1. single iridium atom on the (100) face of tungsten: transition-state theory on r2SCAN+rVV10 (remark: this method missed its lab check on barriers; the slab's magnetism may be an artefact; the prefactor is assumed, and may be tenfold off) exchange rate per path with a surface atom at 25 °C 6.1e-15 s⁻¹, exchange rate per path with a surface atom at 100 °C 1.3e-09 s⁻¹, exchange rate per path with a surface atom at 250 °C 0.0015 s⁻¹, exchange rate per path with a surface atom at 400 °C 3.5 s⁻¹
2. single ruthenium adatom on Cu(111) whose surface layer is a quarter Sn: transition-state theory on RPBE with r2SCAN+rVV10's prefactor (remark: not checked against measurements; functionals disagree on its spin; the added element's arrangement is assumed; the prefactor is assumed, and may be tenfold off) exchange rate per path with a surface atom at 25 °C 0.0086 s⁻¹, exchange rate per path with a surface atom at 100 °C 6.9 s⁻¹, exchange rate per path with a surface atom at 250 °C 14000 s⁻¹, exchange rate per path with a surface atom at 400 °C 950000 s⁻¹
3. single Ir adatom atop a coherently strained Cu monolayer on Ir(111): transition-state theory on r2SCAN+rVV10 (remark: not checked against measurements; the added element's arrangement is assumed; the prefactor is assumed, and may be tenfold off) exchange rate per path with a surface atom at 25 °C 5.1e+08 s⁻¹, exchange rate per path with a surface atom at 100 °C 2.8e+09 s⁻¹, exchange rate per path with a surface atom at 250 °C 1.9e+10 s⁻¹, exchange rate per path with a surface atom at 400 °C 5.5e+10 s⁻¹
4. a single Ru adatom on Co(0001) with Ge in a quarter of its top layer: transition-state theory on r2SCAN+rVV10 with RPBE's prefactor (remark: not checked against measurements; functionals disagree on its spin; the added element's arrangement is assumed; the prefactor is assumed, and may be tenfold off) exchange rate per path with a surface atom at 25 °C 9.4 s⁻¹, exchange rate per path with a surface atom at 100 °C 1600 s⁻¹, exchange rate per path with a surface atom at 250 °C 570000 s⁻¹, exchange rate per path with a surface atom at 400 °C 1.5e+07 s⁻¹
5. single molybdenum adatom on Ta(110) whose surface layer is a quarter Au: transition-state theory on r2SCAN+rVV10 (remark: not checked against measurements; the added element's arrangement is assumed; the prefactor is assumed, and may be tenfold off) exchange rate per path with a surface atom at 25 °C 1e-06 s⁻¹, exchange rate per path with a surface atom at 100 °C 0.0060 s⁻¹, exchange rate per path with a surface atom at 250 °C 120 s⁻¹, exchange rate per path with a surface atom at 400 °C 30000 s⁻¹
6. single molybdenum atom on the (100) face of palladium: transition-state theory on PBEsol (remark: the same calculation in r2SCAN+rVV10 missed its lab check on barriers; the adatom is metastable, as it's lower once it enters or rearranges the surface; functionals disagree on its spin; the prefactor is assumed, and may be tenfold off; only a scale, as the barrier is under 3 kT) exchange rate per path with a surface atom at 400 °C 3.5e+11 s⁻¹
7. single molybdenum adatom on Ru(0001) whose surface layer is a quarter Sb: transition-state theory on PBEsol (remark: not checked against measurements; the added element's arrangement is assumed; the prefactor is assumed, and may be tenfold off) exchange rate per path with a surface atom at 25 °C 4e-08 s⁻¹, exchange rate per path with a surface atom at 100 °C 0.00040 s⁻¹, exchange rate per path with a surface atom at 250 °C 14 s⁻¹, exchange rate per path with a surface atom at 400 °C 4900 s⁻¹
8. a single Ru adatom on Rh(110): transition-state theory on RPBE with PBEsol's prefactor (remark: the same calculation in r2SCAN+rVV10 missed its lab check on barriers; functionals disagree on its spin; the prefactor is assumed, and may be tenfold off) exchange rate per path with a surface atom at 25 °C 17 s⁻¹, exchange rate per path with a surface atom at 100 °C 2600 s⁻¹, exchange rate per path with a surface atom at 250 °C 810000 s⁻¹, exchange rate per path with a surface atom at 400 °C 1.9e+07 s⁻¹
9. single molybdenum adatom on molybdenum (110) with manganese on a quarter of the top-layer lattice sites: transition-state theory on RPBE with PBEsol's prefactor (remark: not checked against measurements; the added element's arrangement is assumed; the prefactor is assumed, and may be tenfold off) exchange rate per path with a surface atom at 25 °C 1.5e-16 s⁻¹, exchange rate per path with a surface atom at 100 °C 7.1e-11 s⁻¹, exchange rate per path with a surface atom at 250 °C 0.00020 s⁻¹, exchange rate per path with a surface atom at 400 °C 0.76 s⁻¹
10. single molybdenum atom on the (111) face of gold: transition-state theory on PBEsol with r2SCAN+rVV10's prefactor (remark: the same calculation in r2SCAN+rVV10 missed its lab check on barriers; the prefactor is assumed, and may be tenfold off) exchange rate per path with a surface atom at 25 °C 90 s⁻¹, exchange rate per path with a surface atom at 100 °C 10000 s⁻¹, exchange rate per path with a surface atom at 250 °C 2.4e+06 s⁻¹, exchange rate per path with a surface atom at 400 °C 4.9e+07 s⁻¹
11. a single Mo adatom on Mg(0001): transition-state theory on PBEsol with r2SCAN+rVV10's prefactor (remark: the same calculation in r2SCAN+rVV10 missed its lab check on barriers; the prefactor is assumed, and may be tenfold off; only a scale, as the barrier is under 3 kT) exchange rate per path with a surface atom at 400 °C 7.7e+10 s⁻¹
12. single ruthenium atom on the (110) face of silver: transition-state theory on r2SCAN+rVV10 (remark: this method missed its lab check on barriers; the adatom is metastable, as it's lower once it enters or rearranges the surface; the prefactor is assumed, and may be tenfold off) exchange rate per path with a surface atom at 25 °C 5.4e+06 s⁻¹, exchange rate per path with a surface atom at 100 °C 7.3e+07 s⁻¹, exchange rate per path with a surface atom at 250 °C 1.4e+09 s⁻¹, exchange rate per path with a surface atom at 400 °C 7.5e+09 s⁻¹